First-principles data

Task: estimate the optB86b-vdW on r2SCAN geometries result for diffusion of interstitial Mo in WSi$_{2}$ (space group I4/mmm) (remark: not checked against measurements; may not be converged with the cell's size).
Answer: dissolution energy of Mo at the rate-limiting saddle point (reference: bulk molybdenum) 9.07 eV

Task: estimate the optB86b-vdW on r2SCAN geometries result for diffusion of interstitial Au in MoSi$_{2}$ (space group I4/mmm) (remark: not checked against measurements; may not be converged with the cell's size).
Answer: dissolution energy of Au at the rate-limiting saddle point (reference: bulk gold) 6.91 eV

Q: What does optB86b-vdW on r2SCAN geometries give for diffusion of interstitial Co in W (space group Pm$\bar{3}$n) (remark: not checked against measurements)?
A: The dissolution energy of Co at the rate-limiting saddle point (reference: bulk cobalt) is 5.00 eV.

Task: estimate the DFT-r2SCAN result for diffusion of interstitial Co in Ta (space group Im$\bar{3}$m) (remark: not checked against measurements).
Answer: dissolution energy of Co at the rate-limiting saddle point (reference: bulk cobalt) 2.60 eV

Task: estimate the PBEsol on r2SCAN geometries result for diffusion of interstitial Ru in ZrB$_{2}$ (space group P6/mmm) (remark: not checked against measurements; may not be converged with the cell's size).
Answer: dissolution energy of Ru at the rate-limiting saddle point (reference: bulk ruthenium) 11.23 eV

Q: What does DFT-r2SCAN give for Cu migration by the interstitial mechanism in Hf (space group P63/mmc) (remark: not checked against measurements; a lower path may be missing)?
A: The dissolution energy of Cu at the rate-limiting saddle point (reference: bulk copper) is 2.61 eV.